| formula | symmetry | functional | computed band gap [eV] |
|---|---|---|---|
| orthorhombic Cu$_2$CdTiSe$_4$ | Amm2, No. 38 | HSE06 | 0.62 |